DFT results

Cs2AlVTe4 (C2)
functional: DFT-LDA
remark: doubtful: it includes the strain energy of another functional's geometry
ΔH_mix relative to CsVTe2 (C2/c) and CsAlTe2 (C2/c): 48.12 meV per atom